First-principles data

Crystal	Case	Theory	Remark	Infrared intensity (per cell, field normal to the surface) [km/mol]
(101) surface of α-cristobalite SiO₂ with 4.9 Q³ silanols/nm²	band of the skeletal bend at CH bonded to two C and Mg (the lower in wavenumber of 2 such; 2 modes per cell) at the reacting site after the step O-SiMe3* + MgCp2 → O-Mg(C5H5)* + Si(C5H5)Me3 (earlier: SiMe3(NMe2) binds at O-H and loses NMe2 as HNMe2), 1.6 nm² cell	r2SCAN+rVV10	not checked against measurements; the product may have lower forms	0.4